Calculated properties

At the LAK on r²SCAN geometries level, an O atom (bonded to 2 Ga and 1 Zn at 1.84 to 1.95 Å) in amorphous Ga-Zn oxide (Ga:Zn = 2:1) (defect-free, quenched sample 3) (remark: such values missed their lab check; a learned potential made the glass) shows a NQCC C_Q for ¹⁷O of 4.86 MHz.
According to PBEsol on r²SCAN+rVV10 geometries, a short-circuited Al(001)/PbZr0.5Ti0.5O3(001)/Al(001) capacitor with a tetragonal P4mm film (16 cation planes thick, ending in (Zr,Ti)O2 below and PbO above, ordered alloy, fcc Al strained to fit the film, abrupt single-domain model, polarized away from the top interface) (remark: the same calculation in HSE06 missed its lab check) has an electron injection barrier at the electrode from which the polarization points away of 1.01 eV, an EC − EF at the interface that the polarisation points towards of 0.45 eV, a depth of the valence-band maximum below the electrode Fermi level (P away from the interface) of 1.39 eV and a p-type SBH (polarization into the interface) of 1.95 eV.
According to r²SCAN, the sulfur-strontium pair (S_O–Sr_Hf) in monoclinic HfO2 (charge +2, on the O site with 3 Hf at 2.04 to 2.14 Å) has a Bader partial charge q on one oxygen atom lying 4.1 Å from the defect center of -1.26 e, a Bader partial charge q on one oxygen atom lying 4.6 Å from the defect center of -1.34 e and a Bader partial charge q on one oxygen atom lying 5.6 Å from the defect center of -1.32 e.
At the r²SCAN+rVV10//rev-vdW-DF2 level, dissociation of adsorbed Al(CH3)3Cl into Al(CH3)3* and Cl* on Al-terminated Ni2Al3(10-11) (remark: this method puts whole depositions too far uphill) shows a ΔrE for separately adsorbed species of -0.34 eV.
At the r²SCAN+rVV10 level, one chlorine atom adsorbed on a 1T-phase PtSe2 monolayer (remark: this method missed its lab check on barriers; may depend on the cell and k-mesh) shows a ΔE_hop, easy direction of 0.287 eV.
At the HSE06 level, the silicon-oxygen pair (Si_La–O_i) in hexagonal La2O3 (charge 0, spin 1/2, about C1 symmetry, nucleus: O with 1 Si at 1.65 Å and 3 La at 2.59 to 3.15 Å, part of the defect, 2.2 Å from the atom with the most spin) (remark: this charge is never the stable one) shows a ¹⁷O HFC principal value Aii (lowest in magnitude) of -2.93 MHz, a ¹⁷O principal hyperfine coupling constant (middle by magnitude) of -4.36 MHz, a ¹⁷O principal hyperfine coupling constant (largest in magnitude) of -203 MHz and an A_iso^core(¹⁷O) of 56.4 MHz.
According to binary-encounter-Bethe (BEB) theory on Hartree-Fock orbitals with an ωB97M-V threshold, gaseous Ni(CO)2(thf) (name: dicarbonyl(tetrahydrofuran)nickel) (remark: not checked against measurements; its ionization threshold is unsure) has a total electron-impact ionization cross section at 10 eV of 0.450 Å², a total electron-impact ionization cross section at 12 eV of 0.846 Å² and a total electron-impact ionization cross section at 15 eV of 1.78 Å².
According to r²SCAN ΔSCF on r²SCAN+rVV10 geometries, a surface Zr atom (bonded to 6 O, and to Cl of the adsorbate; 1.5 Å below the adsorbate-free surface's top heavy atom; one of 2 alike) beside intact adsorbed AlCl3 on surface-hydroxylated m-ZrO2(-111) (4.5 OH_br/nm²) (coverage 0.75 per nm²) (remark: its lab check passed, but had no case like this; its calibration, in a metal, may not carry over; a bond of the surface opens; less sure for a transition metal in a compound) has an EB(Zr 3d5/2) (adsorbate-free surface E_vac = 0, calibrated to one experimental line) of 186.16 eV.
At the PBEsol on HSE06 geometries level, Al on Ga's site next to B on Ga's site in wurtzite GaN (P63mc) (charge +1, spin 1/2, about Cs symmetry, nucleus: Al with 4 N at 1.88 to 1.89 Å, part of the defect, 1.89 Å from the atom with the most spin) (remark: the isotropic part lacks core polarization) shows a ²⁷Al isotropic hyperfine coupling constant of -21.4 MHz and a b(²⁷Al) = (A∥ − A_iso)/2 of 0.79 MHz.
According to rev-vdW-DF2, an adsorbed F atom on the Rh(100) surface (1.7 F atoms/nm², most stable site) has a height of F relative to the top atomic plane of the clean surface of 1.62 angstrom, a F–Rh nearest-neighbour distance of 2.11 angstrom and a F Bader charge of -0.60 e.
At the rev-vdW-DF2 + harmonic transition-state theory level, inward diffusion of F at the Mo(111) surface (the most weakly bound atom of an adsorbed layer of 5.8 F atoms/nm² (3 per cell), with the others left on the surface, from its most stable site on the surface to that up to 2.15 Å deep) (remark: not checked against measurements; metastable, as a structure with another adatom moved lies lower; a lower route may have been missed) shows a log₁₀ rate constant (s⁻¹) at 200 °C of -47.0, a log₁₀ rate constant (s⁻¹) at 300 °C of -36.7 and a log₁₀ rate constant (s⁻¹) at 400 °C of -29.4.
According to LAK on r²SCAN geometries, an O atom (of a hydroxyl; neighbours In at 2.08 Å (which has 6 O), In at 2.29 Å (6 O), In at 2.51 Å (7 O); H at 0.982 Å; 0.98 Å from the defect) at interstitial H (charge +1; as a hydroxyl; nearest metals Zn at 2.5 Å, In at 2.5 Å, Ga at 2.7 Å, In at 2.7 Å and In at 2.9 Å) in amorphous oxide with a metal composition of In:Ga:Zn = 2:1:1 (remark: such values missed their lab check; a learned potential made the glass; includes a lasting rearrangement of the glass; the sign means little, as η is near 1) has a NQCC C_Q for ¹⁷O of -5.22 MHz and an asymmetry parameter of the nuclear quadrupole interaction of 0.99.
At the HSE06 ΔSCF on r²SCAN+rVV10 geometries level, a Fe atom (in CHFeO2; bonded to 2 O, and to 2 O of the surface) of the adsorbed product of the step O-Fe(C5H5)* + HCOOH → O-Fe(O2CH)* + CpH (earlier: FeCp2 binds at O-H and loses Cp as CpH) on α-cristobalite SiO2(101) with 4.9 Q³ silanols/nm² (coverage 0.61 per nm²) (remark: its lab check passed, but had no case like this; its calibration, in a metal, may not carry over; the product may have lower forms; less sure, as electrons probably drifted into a level that the hole pulls down; about the mean of a spin-split line; functionals disagree widely; less sure for a transition metal in a compound) shows an EB(Fe 2p3/2) (adsorbate-free surface E_vac = 0, calibrated to one experimental line) of 716.91 eV.
According to harmonic transition-state theory on optB88-vdW//rev-vdW-DF2, CH3CH2CH2CH2(a) → CH3CH2CH2CH(a) + H(a) on the Ir(100) facet (remark: the same calculation in rev-vdW-DF2 missed its lab check on barriers) has a lg(k_fwd/s⁻¹) at 200 °C of 11.1, a lg(k_fwd/s⁻¹) at 300 °C of 11.5, a lg(k_fwd/s⁻¹) at 400 °C of 11.8 and a log10 of the reverse reaction rate per site in s⁻¹ at unit coverages and 300 °C of 7.7.
At the r²SCAN-D4/SMD//B3LYP-D4 level, the cleavage of the Ge–Ge bond in the Ge cluster model Ge(OH)2F-GeH3 by aqueous HF2⁻ (3 further explicit waters, etchant at 1 mol/L, associative path) (remark: this method missed its lab check) shows a G_rel of the product complex (25 °C, reference: infinitely separated reactants) of -10.4 kJ mol⁻¹.
According to PBEsol on r²SCAN geometries, amorphous Ta50Si20N30 with one added V atom (relaxed from the largest voids, mean over sites) (remark: the same calculation in r2SCAN missed its lab check; a learned potential made the glass; single hops understate the barrier to diffusion) has a lowest single-hop migration barrier of 1.68 eV.
At the r²SCAN with semicore states level, a Ga atom (bonded to 4 O at 1.80 to 1.89 Å) (the 3rd highest in coupling of 3 such) in amorphous gallium-zinc oxide (5:1 Ga:Zn) (defect-free, quenched sample 7) (remark: such values missed their lab check; a learned potential made the glass) shows a ⁷¹Ga quadrupole coupling C_Q (eQV_zz/h) of -17.5 MHz.
According to transition-state theory on r²SCAN+rVV10, the reaction In-O + H2S → In-SH + H-O of one molecule with one In-O bond in amorphous phase of InGaZnO4 (at one 2.19 Å bond picked as typical, with the attacked In bonded to 6 O, and the leaving O to 4 In at angles of 108°, 112° and 139° to the bond) (remark: not checked against measurements; a learned potential made the glass; other bonds change too; may be several orders of magnitude too high; the search is unsure in glasses with a metal; the attacked bond doesn't fully break; no tunnelling or back reaction) has a log10 of the rate constant in s⁻¹ from the pre-reaction complex at 25 °C of 7.9 and a decadic logarithm of the rate in s⁻¹, normalised per bond, with the dissolved molecules in equilibrium with 1 bar of gas at 25 °C of -41.7.
According to r²SCAN on HSE06 geometries, As on Si's site next to Mg on Si's site in 4H-SiC (P63mc) (4H polytype, charge +1, spin 1, on the hexagonal site of Si and the quasi-cubic site of Si, about Cs symmetry) (remark: such values missed their lab check; not corrected for spin contamination) has a DSS of 1632 MHz and an absolute value of the rhombic ZFS parameter E (spin-spin part) of 205 MHz.
At the optB86b-vdW on r²SCAN geometries level, Fe migration by the vacancy mechanism in VN (P-6m2) (on V's site, paired with a vacancy of V) (remark: the same calculation in r2SCAN missed its lab check) shows an activation energy for diffusion with a frozen-in vacancy concentration of 2.29 eV.
According to LAK on r²SCAN geometries, an In atom (bonded to 5 O; 3.00 Å from the defect) at interstitial H (charge -1; as a hydroxyl; nearest metals Ga at 2.3 Å, Ga at 2.4 Å, In at 2.8 Å, In at 3.0 Å and In at 3.1 Å) in amorphous indium-gallium oxide (3:1 In:Ga) (remark: such values missed their lab check, which had only other elements; a learned potential made the glass; it may ionize in a larger cell; metals trap two of the electrons, and in HSE06 such forms are almost never as stable as charge +1) has a ¹¹⁵In quadrupole coupling C_Q (eQV_zz/h) of 168 MHz.
At the r²SCAN level, substitutional tungsten (W_C) in cubic diamond (C) (net spin 1 μB at charge -1 and 0 μB at charge -2, in a metastable form at charge -1) (remark: such barriers missed their lab check, and real ones can be far lower) shows a height of the crossing point above the initial-state minimum in the configuration coordinate diagram, electron capture at q = -1 of 0.97 eV and a ΔEb for e⁻ capture (Marcus), initial charge state -1 of 1.16 eV.
At the ωB97M-V//ωB97X-D3(BJ) level, the gas-phase reaction Rh(acac)(cod) + SiH2Cl2 → Rh(SiH2Cl)(acac)(cod)Cl (acac: acetylacetonate, cod: 1,5-cyclooctadiene) shows an Eckart tunnelling factor κ at 100 °C for the highest TS of 1, an Eckart tunnelling factor κ at 200 °C for the highest TS of 1, an Eckart tunnelling factor κ at 300 °C for the highest TS of 1 and an Eckart tunnelling factor κ at 400 °C for the highest TS of 1.
According to r²SCAN+rVV10, the reaction Al* + F* + Sn(acac)2(g) → Al(acac)* + SnF(acac)(g) at a top Al atom (originally bonded to 6 F) on α-AlF3(01-12) at the hexacoordinated surface site (1.92 nm² cell) (remark: not checked against measurements) has a reaction energy for uptake of the ligand of -1.48 eV.